DFT results

crystal; space group; case; theory; remark; result
atomic I adsorbed on Ni/Si-terminated NiSi(111); -; -; rev-vdW-DF2; this method missed its lab check; "adsorption energy (negative if bound) -2.80 eV; formation energy (against HI(g) and H2(g)) -1.67 eV"
zirconium disilicide; #63; C_{Si} center, 4c silicon site, first neighbor another silicon atom 2.60 Å away; DFT (r2SCAN); -; "relaxation volume (216-site supercell) -4.0 Å³; distance from the defect atom to the nearest Si atom 2.03 Å; displacement of the C defect atom from the center of its site 0.57 Å; Bader charge of the C defect atom -1.82 e"
gaseous CuCl; -; 10 Pa in 100 Pa of N2; ωB97M-V//PBE0-D3(BJ); "not checked against measurements; unsure, as CCSD(T) disagrees"; "log10 of the equilibrium fraction of formula units that are monomers (100 °C) -17.0; log10 of the equilibrium fraction of formula units that are monomers (200 °C) -11.6; log10 of the equilibrium fraction of formula units that are monomers (300 °C) -8.2; log10 of the equilibrium fraction of formula units that are monomers (400 °C) -5.9"
non-crystalline Ga-Zn oxide of metal composition Ga:Zn = 1:5; -; "O atom (neighbours Zn at 1.91 Å (which has 3 O), Zn at 2.01 Å (4 O), Zn at 2.05 Å (4 O), Zn at 2.08 Å (4 O); 3.82 Å from the defect) at an O vacancy holding one H (charge 0; as H on metal; the missing O was bonded to 5 Zn; nearest metals Zn at 2.0 Å, Zn at 2.2 Å, Zn at 2.2 Å, Zn at 2.4 Å and Zn at 2.4 Å)"; HSE06 on r²SCAN geometries; "a learned potential made the glass; it may ionize in a larger cell; this form is never the stable one in HSE06"; "net s spin on the atom (in its PAW sphere) 0.006 electrons; net p spin on the atom (in its PAW sphere) 0.049 electrons"
tetragonal tungsten silicide; -; -; r²SCAN+rVV10//rev-vdW-DF2; -; harmonic enthalpy of formation at 298 K -0.332 eV/atom
vapor-phase Pb(OH)3 splitting into neutral Pb(OH)2 and OH fragments; -; -; PBE0-D3(BJ)//ωB97X-D3(BJ); not checked against measurements; bond dissociation energy at 0 K 0.94 eV
amorphous mixed oxide of indium, gallium and zinc in the atomic proportions 1:3:6; -; "Zn atom (bonded to 4 O; 2.36 Å from the defect) at interstitial H (charge +1; as a hydroxyl; nearest metals Zn at 2.4 Å, Ga at 2.4 Å, Ga at 2.5 Å, Ga at 2.5 Å and Zn at 2.6 Å)"; DFT (r2SCAN); "not checked against measurements; a learned potential made the glass; includes a lasting rearrangement of the glass; without the cell's charged background, about 0.2 eV higher per unit of positive charge; with the core hole its sign may differ"; "initial-state Zn 1s binding-energy shift (relative to its element's mean in the defect-free film) 0.16 eV; initial-state Zn 1s binding-energy shift (relative to the same atom without the defect) 0.02 eV"
amorphous In-Ga-Zn oxide (In:Ga:Zn = 3:1:2); -; "Zn atom (bonded to 4 O; 3.67 Å from the defect) at an O vacancy holding one H (charge +1; as H on metal; the missing O was bonded to 3 In; nearest metals In at 2.1 Å, In at 2.2 Å, In at 2.6 Å, Zn at 3.3 Å and Zn at 3.5 Å)"; HSE06 on r²SCAN geometries; "such values missed their lab check; a learned potential made the glass"; quadrupole coupling C_Q of ⁶⁷Zn -22.1 MHz
clean W(110); -; "reaction MoF6 → MoF5* + F* at a full inhibitor layer of acetylacetone (enol) (bound by Hacac → C5H7O2* + ½ H2; 2.7 per nm²), in-plane cell area 1.48 nm²"; optB88-vdW//r²SCAN+rVV10; "not checked against measurements; the inhibitors move aside, over an unknown barrier; the top may be a constrained point on the way into the layer"; "transition-state energy (relative to the separated reactants) -0.62 eV; shift of the transition-state energy by the inhibitor (inhibited less uninhibited surface, each at its best site) 2.08 eV"
free-standing ZrO2 slab (parent phase: tetragonal P42/nmc, orientation: (101), cation layers: 5); -; planes indexed using lattice constants 3.6, 3.6, 5.2 Å, after adsorption of 1 H2O on each face of the 45 Å² cell; one-shot HSE06 on r²SCAN+rVV10 orbitals and geometries; "not checked against measurements; sensitive to the arrangement of H"; change in ionisation energy from the bare film (from the bulk band edge, mean of both faces) -0.38 eV
reaction (CH3)2NNH2* + O* → CH3N(CH2)NH2* + OH* on the Mo(110) surface; -; -; optB88-vdW//rev-vdW-DF2; the same calculation in rev-vdW-DF2 missed its lab check; activation barrier from the separately adsorbed reactants 1.40 eV
MgRh6As4; #187; r²SCAN geometry; r²SCAN+SOC + Boltzmann transport with a constant mean free path; the same calculation in r2SCAN missed its lab check; "ordinary weak-field Hall coefficient at 295 K (negative if electron-like) (field along a) 0.629 ×10⁻¹⁰ m³/C; ordinary weak-field Hall coefficient at 295 K (negative if electron-like) (field along c) 8.29 ×10⁻¹⁰ m³/C; ordinary weak-field Hall coefficient at 295 K (negative if electron-like) (averaged over directions) 3.18 ×10⁻¹⁰ m³/C"
pristine (100) surface of TiN; -; "reaction [CHO2]* + MoO2Cl2 → Cl* + [CHO2]MoO2Cl* at a full inhibitor layer of HCOOH (bound by HCOOH → CHO2* + ½ H2; 5.6 per nm²), less one molecule per cell,, 1.78 nm² supercell, gas pressure 10 Pa"; transition-state theory on r²SCAN+rVV10; "not checked against measurements; the product can fall back, so it assumes a further step that takes 1 s; with estimated vibrations"; "log10 of the net rate per site in s⁻¹, ignoring competing reactions (250 °C) -7.4; log10 of the net rate per site in s⁻¹, ignoring competing reactions (400 °C) -5.6; log10 of the net rate per site in s⁻¹, ignoring competing reactions (550 °C) -5.1"
4H-SiC; P63mc; interstitial C next to interstitial N, 4H polytype, charge 0, spin 1/2, about C1 symmetry, nucleus: Si with 4 C at 1.85 to 1.90 Å, 2.76 Å from the atom with the most spin; PBEsol on HSE06 geometries; "this charge is never the stable one; the isotropic part lacks core polarization"; "isotropic ²⁹Si hyperfine coupling a -116 MHz; axial ²⁹Si hyperfine coupling b (A∥ = a + 2b) -7.48 MHz"
gas-phase dissociation Mg(NMe2)(OH) → Mg(NMe2) + OH; -; -; r²SCAN-D4//ωB97X-D3(BJ); not checked against measurements; bond dissociation energy at 0 K 4.45 eV
a-Al2O3 slab with 7.2 surface OH per nm²; -; "reaction Ru(tmm)(CO)3 → Ru(tmm)(CO)2* + CO (Ru(tmm)(CO)3 = tricarbonyl(trimethylenemethane)ruthenium) at a full inhibitor layer of (dimethylamino)trimethylsilane (bound by SiMe3(NMe2) + H* → SiC3H9* + C2H7N; 2.7 per nm²), less one molecule per cell,, 1.11 nm² supercell, gas pressure 10 Pa"; transition-state theory on ωB97M-V//r²SCAN+rVV10; "not checked against measurements; one patch of a glass that a learned potential made; the slab has a lower form; with estimated vibrations"; "log10 of the net rate per site in s⁻¹, ignoring competing reactions (150 °C) -9.2; log10 of the net rate per site in s⁻¹, ignoring competing reactions (250 °C) -7.6; log10 of the net rate per site in s⁻¹, ignoring competing reactions (350 °C) -6.4"